First-principles data

* Ti3Au (P4/mmm), -1% biaxial strain in the (001) plane: HSE06 hybrid DFT calculated band-gap energy 0.0 eV [expt.: unstrained Ti3Au (A15, Pm-3n): band gap 0 eV (a metal, no gap)]
* Nb2TeSe3 (P3m1): r2SCAN+D3(BJ) (remark: without LO-TO splitting) highest phonon wavenumber at q = 0 (without LO–TO splitting) 293 1/cm
* Pb3SnSeTe3 (P4/mmm), (001)-plane biaxial strain: +1%: DFT-LDA minimum optical phonon frequency ω_min at the Γ point (imaginary modes negative) -34.63 1/cm
* TaNbSiGe (Pmm2): HSE06 hybrid DFT formation energy from the elements -0.3 eV atom⁻¹